Computed values

DFT-PBE run on BaCdOS [R3m] (remark: doubtful) finished: hole mass (harmonic mean over directions) = 1.347 m_e
DFT (r2SCAN) run on Y3AlN4 [Pm] finished: hole mass (harmonic mean over directions) = 0.838 m_e, shear modulus (Hill average) = 42.47 GPa, Young's modulus (Hill average) = 114.8 GPa, Poisson's ratio (Hill average) = 0.351, longitudinal speed of sound in a polycrystal = 6.325 km/s
DFT-PBE run on FePb2TaO6 [Fm-3m], on the lattice of ScPb2TaO6 (remark: doubtful) finished: hole mass (harmonic mean over directions) = 0.710 m_e
PBE+D3(BJ) run on α-Bi2SeO5, uniaxial [001] strain of +1.5% finished: hole mass (harmonic mean over directions) = 1.730 m_e, energy relative to the unstrained cell = 0.930 meV/atom, uniaxial stress, positive in tension = 1.385 GPa
GFN1-xTB (tight binding) run on C3Si2 [R3m], (0001)-plane biaxial strain: +0.5% finished: hole mass (harmonic mean over directions) = 0.941 m_e
DFT-PBEsol run on beta-Li2SO4 [P21/c], -2.25% uniaxial strain along [010] (remark: doubtful) finished: hole mass (harmonic mean over directions) = 5.870 m_e
rev-vdW-DF2 run on B4N3As [P-6m2] finished: hole mass (harmonic mean over directions) = 0.066 m_e
AM05 run on tin nitride [P31c] (remark: doubtful) finished: hole mass (harmonic mean over directions) = 1.484 m_e
DFT-PBEsol run on HfSnO4 [P2_12_12] (remark: doubtful) finished: hole mass (harmonic mean over directions) = 2.463 m_e
DFT-PBE run on LaBiAl2O6 [R32], ε_biax = +1.5% in the (0001) plane, all other strains zero finished: hole mass (harmonic mean over directions) = 1.812 m_e, energy relative to the unstrained cell = 6.380 meV/atom, mean in-plane stress, positive in tension = 6.371 GPa
SCAN run on ordered MgS0.75Te0.25 [Pm], uniaxial [010] strain of +1.5% finished: hole mass (harmonic mean over directions) = 0.722 m_e
DFT (r2SCAN) run on Mg2CdCaSe4 [Cm] (remark: doubtful) finished: hole mass (harmonic mean over directions) = 1.540 m_e